DFT results

Task: estimate the HSE06-D3(BJ)//r²SCAN+rVV10 result for the reaction PH2* → PH* + H* (decomposition of an adsorbed fragment; the group's H moves to a surface Si atom that is two bonds from its site, and its P atom bonds to a surface Si atom that is two bonds from its site) at the two atoms of one dimer (Si-PH2 and Ge-H) on Si(001)-(2×1) with no spectator adsorbates around the reaction site (2.36 nm² surface cell) (remark: r2SCAN+rVV10 missed its lab check on barriers; a bare dimer is flat rather than buckled in some state; a spin crossing wasn't calculated; its electronic state is in doubt).
Answer: activation barrier 1.17 eV and reverse barrier 1.41 eV

Q: What does r²SCAN-D4//ωB97X-D3(BJ) give for the gas-phase reaction MoOCl4 + Si(O)(OSiH3)2 → MoO(OSiCl(OSiH3)2)Cl3 (second reactant: a molecular model of a silanone, which is an Si=O; surface modeled: silica) (remark: not checked against measurements; the new group bends back onto the metal, which a surface may not allow)?
A: The reaction enthalpy at 298 K is -299.7 kJ/mol.

Task: estimate the r²SCAN+rVV10 result for a short-circuited MoN(0001)/HfO₂(111)/MoN(0001) capacitor with a polar Pca2_1 film and Mo-terminated electrodes (thickness 6 cation planes, NiAs-structured MoN strained in plane to the ferroelectric, atomically sharp interfaces, monodomain, polarization with respect to the cubic fluorite phase) (remark: not checked against measurements).
Answer: lower principal strain of the electrode to fit the film (positive if tensile) -5.9 % and higher principal strain of the electrode to fit the film (positive if tensile) -3.4 %

Task: estimate the r²SCAN+rVV10 result for wurtzite GaN doped with 16.7% Gd on the cation sites ((0001) layer biaxially strained by -3%, one Ga₄₀Gd₈N₄₈ quasirandom cell, no configurational averaging).
Answer: effective coordination number of Ga 4.0, mean bond length of Ga 1.936 Å, effective coordination number of Gd 4.0, mean bond length of Gd 2.219 Å, effective coordination number of N 3.7 and mean bond length of N 1.953 Å